{"compound": "monoclinic HfO2", "system": "fluorine interstitial adjacent to a hydrogen interstitial, charge +1, spin 1/2, about C1 symmetry, nucleus: F with 2 O at 2.12 to 2.29 Å and 3 Hf at 2.22 to 2.48 Å, part of the defect, 2.12 Å from the atom with the most spin", "method": "HSE", "remark": "in a test radical the isotropic part was over 25% off the all-electron value", "principal ¹⁹F hyperfine value (smallest in size) [MHz]": 170, "principal ¹⁹F hyperfine value (middle in size) [MHz]": 174, "principal ¹⁹F hyperfine value (largest in size) [MHz]": 633, "core-polarization part of the isotropic ¹⁹F hyperfine coupling [MHz]": -105}
{"compound": "low quartz (SiO2)", "system": "fluorine at the oxygen position adjacent to germanium at the silicon position, charge 0, spin 1/2, about C1 symmetry, nucleus: F with 1 Si at 1.58 Å, part of the defect, 2.93 Å from the atom with the most spin", "method": "HSE", "remark": "in a test radical the isotropic part was over 25% off the all-electron value", "principal ¹⁹F hyperfine value (smallest in size) [MHz]": 3.92, "principal ¹⁹F hyperfine value (middle in size) [MHz]": 4.03, "principal ¹⁹F hyperfine value (largest in size) [MHz]": 8.29, "core-polarization part of the isotropic ¹⁹F hyperfine coupling [MHz]": 0.06}
{"compound": "α-Al2O3", "system": "fluorine at the oxygen position adjacent to a hydrogen interstitial, charge +1, spin 1/2, about C1 symmetry, nucleus: F with 4 Al at 1.93 to 2.20 Å and 1 H at 2.01 Å, part of the defect, 2.01 Å from the atom with the most spin", "method": "HSE", "remark": "this charge is never the stable one; in a test radical the isotropic part was over 25% off the all-electron value", "principal ¹⁹F hyperfine value (smallest in size) [MHz]": 251, "principal ¹⁹F hyperfine value (middle in size) [MHz]": 251, "principal ¹⁹F hyperfine value (largest in size) [MHz]": 431, "core-polarization part of the isotropic ¹⁹F hyperfine coupling [MHz]": -34.7}
{"compound": "4H-SiC", "space_group": "P63mc", "system": "N on C's site next to interstitial F, 4H polytype, charge +1, spin 1/2, on the quasi-cubic site of C, about Cs symmetry, nucleus: F with 2 Si at 1.63 to 2.00 Å, part of the defect, 1.95 Å from the atom with the most spin", "method": "HSE", "remark": "this charge is never the stable one; in a test radical the isotropic part was over 25% off the all-electron value", "principal ¹⁹F hyperfine value (smallest in size) [MHz]": 372, "principal ¹⁹F hyperfine value (middle in size) [MHz]": 374, "principal ¹⁹F hyperfine value (largest in size) [MHz]": 868, "core-polarization part of the isotropic ¹⁹F hyperfine coupling [MHz]": -108}
{"compound": "diamond cubic Si", "space_group": "Fd-3m", "system": "single vacancy adjacent to a fluorine interstitial, charge -1, spin 1, about C3v symmetry, nucleus: F with 1 Si at 1.63 Å, part of the defect, 2.82 Å from the atom with the most spin", "method": "HSE", "remark": "rough, as it's sensitive to the k-mesh; in a test radical the isotropic part was over 25% off the all-electron value", "principal ¹⁹F hyperfine value (smallest in size) [MHz]": 5.35, "principal ¹⁹F hyperfine value (middle in size) [MHz]": 5.35, "principal ¹⁹F hyperfine value (largest in size) [MHz]": -16.3, "core-polarization part of the isotropic ¹⁹F hyperfine coupling [MHz]": -17.2}